Simulation summary

Compound & Space group & Case & Theory & Remark & Result & experiment \\
\hline
NiCo$_2$Ru$_2$ & I4mm & - & DFT-PBEsol & - & elastic constant C13 192.0 GPa; elastic constant C33 382.9 GPa; elastic constant C44 201.7 GPa; largest spin moment on one atom 0.750 μB; Poisson's ratio (Hill average) 0.250; longitudinal speed of sound in a polycrystal 6.457 km/s & - \\
MgScZr & I4mm & - & DFT-r2SCAN & - & elastic constant C13 47.74 GPa; elastic constant C33 78.10 GPa; elastic constant C44 55.71 GPa; Poisson's ratio (Hill average) 0.253; longitudinal speed of sound in a polycrystal 5.347 km/s; transverse speed of sound in a polycrystal 3.076 km/s & - \\
hcp Al & P63/mmc & - & DFT-r2SCAN & - & elastic constant C13 60.15 GPa; elastic constant C33 142.3 GPa; elastic constant C44 20.32 GPa; Poisson's ratio (Hill average) 0.348; longitudinal speed of sound in a polycrystal 6.805 km/s; transverse speed of sound in a polycrystal 3.283 km/s & Al (Fm-3m): longitudinal speed of sound 6.32 km/s (at 5 MHz), transverse speed of sound 3.04 km/s (298 K); Al (phase not stated): Poisson's ratio 0.34 (polycrystal, 73 K, annealed) \\
PtSi & P6$_3$/mmc & - & DFT-PBEsol & - & elastic constant C13 125.8 GPa; elastic constant C33 454.3 GPa; elastic constant C44 75.41 GPa; Poisson's ratio (Hill average) 0.368; longitudinal speed of sound in a polycrystal 4.846 km/s; transverse speed of sound in a polycrystal 2.212 km/s & - \\
GaIr$_2$Fe$_4$Si & P$\bar{4}$m2 & - & DFT-PBEsol & - & elastic constant C13 209.6 GPa; elastic constant C33 292.6 GPa; elastic constant C44 122.3 GPa; largest spin moment on one atom 2.842 μB; Poisson's ratio (Hill average) 0.345; longitudinal speed of sound in a polycrystal 5.409 km/s & - \\
ZnIr$_4$Co & P4/mmm & - & rVV10 & - & elastic constant C13 166.7 GPa; elastic constant C33 326.1 GPa; elastic constant C44 119.8 GPa; largest spin moment on one atom 1.317 μB; orbital moment of the most magnetic element 0.089 μB; Poisson's ratio (Hill average) 0.280 & - \\
ScIrRu2 & P4/mmm & - & DFT-PBEsol & - & elastic constant C13 203.2 GPa; elastic constant C33 305.1 GPa; elastic constant C44 134.2 GPa; Poisson's ratio (Hill average) 0.325; longitudinal speed of sound in a polycrystal 5.439 km/s; transverse speed of sound in a polycrystal 2.767 km/s & - \\
ordered Mg$_{0.25}$Cd$_{0.25}$Zn$_{0.5}$O & R3m & - & DFT-PBEsol & - & elastic constant C13 89.24 GPa; elastic constant C33 225.0 GPa; elastic constant C44 24.77 GPa; Poisson's ratio (Hill average) 0.381; longitudinal speed of sound in a polycrystal 5.581 km/s; transverse speed of sound in a polycrystal 2.444 km/s & - \\
PtFe$_2$Mn$_3$ & P3m1 & - & DFT-PBEsol & not the ground state; doubtful & elastic constant C13 88.09 GPa; elastic constant C33 437.7 GPa; elastic constant C44 109.5 GPa; largest spin moment on one atom 1.581 μB; Poisson's ratio (Hill average) 0.242; longitudinal speed of sound in a polycrystal 5.971 km/s & - \\
In$_3$Se$_2$S & P3m1 & - & r2SCAN+D3(BJ) & - & elastic constant C13 12.29 GPa; elastic constant C33 31.83 GPa; elastic constant C44 9.77 GPa; Poisson's ratio (Hill average) 0.263 & - \\
ordered Mg$_{0.5}$Cd$_{0.5}$SiAs$_2$ & I$\bar{4}$ & - & PBEsol+D3 & - & elastic constant C13 60.80 GPa; elastic constant C33 80.85 GPa; elastic constant C44 44.18 GPa; Poisson's ratio (Hill average) 0.318; longitudinal speed of sound in a polycrystal 4.991 km/s; transverse speed of sound in a polycrystal 2.579 km/s & - \\
Cu$_3$Co$_4$ & I4/mmm & - & DFT-r2SCAN & - & elastic constant C13 151.6 GPa; elastic constant C33 216.8 GPa; elastic constant C44 119.9 GPa; largest spin moment on one atom 1.902 μB; Poisson's ratio (Hill average) 0.313; longitudinal speed of sound in a polycrystal 5.600 km/s & - \\
ordered Al$_{0.5}$In$_{0.5}$CrO$_4$ & P$\bar{3}$m1 & - & DFT-PBEsol & - & elastic constant C13 23.49 GPa; elastic constant C33 36.37 GPa; elastic constant C44 21.67 GPa; Poisson's ratio (Hill average) 0.331; longitudinal speed of sound in a polycrystal 4.477 km/s; transverse speed of sound in a polycrystal 2.249 km/s & - \\
AuPt$_4$CrP & P4/mmm & constrained to the CrPt$_4$CoP lattice & DFT-PBEsol & - & elastic constant C13 259.6 GPa; elastic constant C33 459.8 GPa; elastic constant C44 81.09 GPa; largest spin moment on one atom 3.213 μB; Poisson's ratio (Hill average) 0.377; longitudinal speed of sound in a polycrystal 4.971 km/s & - \\
Rb$_2$TeO$_4$ & I4/mmm & - & DFT-r2SCAN & - & elastic constant C13 26.50 GPa; elastic constant C33 85.83 GPa; elastic constant C44 16.43 GPa; Poisson's ratio (Hill average) 0.259; longitudinal speed of sound in a polycrystal 4.674 km/s; transverse speed of sound in a polycrystal 2.666 km/s & - \\
Mn$_4$LaCaGe$_4$ & P4/mmm & - & DFT-PBEsol & - & elastic constant C13 73.64 GPa; elastic constant C33 139.5 GPa; elastic constant C44 72.37 GPa; largest spin moment on one atom 2.093 μB; Poisson's ratio (Hill average) 0.262; longitudinal speed of sound in a polycrystal 5.141 km/s & - \\